First-principles data

Calculations on TiGeSe3 [Pnma, No. 62] with r2SCAN+rVV10 yield a ⟨V_Bader⟩(Ti) of 9.6 Å³, a ⟨V_Bader⟩(Ge) of 21.6 Å³ and a ⟨V_Bader⟩(Se) of 29.1 Å³.
With DFT (r2SCAN), we obtain for Rh6Ti2H [Fm-3m, No. 225] a ⟨V_Bader⟩(Ti) of 9.0 Å³, a ⟨V_Bader⟩(Rh) of 15.6 Å³ and a ⟨V_Bader⟩(H) of 2.3 Å³.
With DFT (r2SCAN), we obtain for Zn3Au9Y [C2/m, No. 12] a ⟨V_Bader⟩(Y) of 15.6 Å³, a ⟨V_Bader⟩(Au) of 20.2 Å³ and a ⟨V_Bader⟩(Zn) of 11.2 Å³.
With DFT (r2SCAN), we obtain for Ni2La3Si7 [Cmmm, No. 65] a ⟨V_Bader⟩(La) of 20.2 Å³, a ⟨V_Bader⟩(Ni) of 14.6 Å³ and a ⟨V_Bader⟩(Si) of 19.1 Å³.
With DFT (r2SCAN), we obtain for Nb2Eu4Na2K2O13 [C2/c, No. 15] a ⟨V_Bader⟩(K) of 19.2 Å³, a ⟨V_Bader⟩(Na) of 8.0 Å³, a ⟨V_Bader⟩(Eu) of 15.5 Å³, a ⟨V_Bader⟩(Nb) of 10.2 Å³ and a ⟨V_Bader⟩(O) of 15.7 Å³.
With DFT (r2SCAN), we obtain for Ge3O4 [P42/mbc] a ⟨V_Bader⟩(Ge) of 13.9 Å³ and a ⟨V_Bader⟩(O) of 12.3 Å³.
Calculations on Ni4O(PO4)2 [P21/c] with r2SCAN+U yield a ⟨V_Bader⟩(Ni) of 9.4 Å³, a ⟨V_Bader⟩(P) of 2.8 Å³ and a ⟨V_Bader⟩(O) of 12.6 Å³.
With r2SCAN+U, we obtain for mitscherlichite (K2CuCl4·2H2O) a ⟨V_Bader⟩(K) of 21.1 Å³, a ⟨V_Bader⟩(Cu) of 10.4 Å³, a ⟨V_Bader⟩(O) of 16.7 Å³, a ⟨V_Bader⟩(H) of 1.9 Å³ and a ⟨V_Bader⟩(Cl) of 31.0 Å³.
Calculations on ZnCu3 [Imm2, No. 44] with DFT (r2SCAN) yield a ⟨V_Bader⟩(Cu) of 12.0 Å³ and a ⟨V_Bader⟩(Zn) of 11.8 Å³.
Calculations on ZnAgPdMg [F-43m, No. 216] with DFT (r2SCAN) yield a ⟨V_Bader⟩(Mg) of 5.5 Å³, a ⟨V_Bader⟩(Pd) of 22.3 Å³, a ⟨V_Bader⟩(Ag) of 20.6 Å³ and a ⟨V_Bader⟩(Zn) of 13.8 Å³.
With DFT (r2SCAN), we obtain for ZnAu6Y2 [P-3m1, No. 164] a ⟨V_Bader⟩(Y) of 15.0 Å³, a ⟨V_Bader⟩(Au) of 23.0 Å³ and a ⟨V_Bader⟩(Zn) of 11.8 Å³.
Calculations on GaCu3Pd12 [P4/mmm, No. 123] with DFT (r2SCAN) yield a ⟨V_Bader⟩(Pd) of 15.2 Å³, a ⟨V_Bader⟩(Cu) of 11.2 Å³ and a ⟨V_Bader⟩(Ga) of 11.7 Å³.
With DFT (r2SCAN), we obtain for GaTiY2N [P4/mmm, No. 123] a ⟨V_Bader⟩(Y) of 16.1 Å³, a ⟨V_Bader⟩(Ti) of 15.7 Å³, a ⟨V_Bader⟩(Ga) of 33.0 Å³ and a ⟨V_Bader⟩(N) of 14.3 Å³.
Calculations on KHgC2N2I [Cmcm, No. 63] with r2SCAN+rVV10 yield a ⟨V_Bader⟩(K) of 21.7 Å³, a ⟨V_Bader⟩(Hg) of 23.6 Å³, a ⟨V_Bader⟩(C) of 13.2 Å³, a ⟨V_Bader⟩(N) of 22.7 Å³ and a ⟨V_Bader⟩(I) of 48.8 Å³.
With DFT (r2SCAN), we obtain for ScYCTe [P-3m1, No. 164] a ⟨V_Bader⟩(Y) of 14.9 Å³, a ⟨V_Bader⟩(Sc) of 10.9 Å³, a ⟨V_Bader⟩(C) of 21.3 Å³ and a ⟨V_Bader⟩(Te) of 34.3 Å³.
Calculations on SnCu2Tl2S4 [Ibam, No. 72] with DFT (r2SCAN) yield a ⟨V_Bader⟩(Tl) of 29.0 Å³, a ⟨V_Bader⟩(Cu) of 13.5 Å³, a ⟨V_Bader⟩(Sn) of 17.4 Å³ and a ⟨V_Bader⟩(S) of 26.2 Å³.
With DFT (r2SCAN), we obtain for Ni4HfSc [F-43m, No. 216] a ⟨V_Bader⟩(Sc) of 10.3 Å³, a ⟨V_Bader⟩(Hf) of 14.3 Å³ and a ⟨V_Bader⟩(Ni) of 14.0 Å³.
With DFT (r2SCAN), we obtain for CsSr4B3O9 [Ama2, No. 40] a ⟨V_Bader⟩(Cs) of 28.4 Å³, a ⟨V_Bader⟩(Sr) of 16.1 Å³, a ⟨V_Bader⟩(B) of 1.6 Å³ and a ⟨V_Bader⟩(O) of 15.4 Å³.
Calculations on Sn2Pd2TiZr [Pm, No. 6] with DFT (r2SCAN) yield a ⟨V_Bader⟩(Zr) of 15.3 Å³, a ⟨V_Bader⟩(Ti) of 11.9 Å³, a ⟨V_Bader⟩(Pd) of 23.3 Å³ and a ⟨V_Bader⟩(Sn) of 24.7 Å³.
With r2SCAN+rVV10, we obtain for PdAsSe3 [P21/m] a ⟨V_Bader⟩(Pd) of 16.1 Å³, a ⟨V_Bader⟩(As) of 17.6 Å³ and a ⟨V_Bader⟩(Se) of 24.6 Å³.
With DFT (r2SCAN), we obtain for ZnNdB5O10 [P2_1/c, No. 14] a ⟨V_Bader⟩(Nd) of 15.6 Å³, a ⟨V_Bader⟩(Zn) of 9.4 Å³, a ⟨V_Bader⟩(B) of 1.3 Å³ and a ⟨V_Bader⟩(O) of 12.5 Å³.
Calculations on IrNi6Cr [I4/mmm, No. 139] with DFT (r2SCAN) yield a ⟨V_Bader⟩(Cr) of 9.1 Å³, a ⟨V_Bader⟩(Ni) of 10.7 Å³ and a ⟨V_Bader⟩(Ir) of 16.8 Å³.
With DFT (r2SCAN), we obtain for Ru3Zr5 [P4/mmm, No. 123] a ⟨V_Bader⟩(Zr) of 15.9 Å³ and a ⟨V_Bader⟩(Ru) of 22.7 Å³.
Calculations on ZnInAlS4 [I-4] with DFT (r2SCAN) yield a ⟨V_Bader⟩(Zn) of 13.2 Å³, a ⟨V_Bader⟩(In) of 18.5 Å³, a ⟨V_Bader⟩(Al) of 5.3 Å³ and a ⟨V_Bader⟩(S) of 30.0 Å³.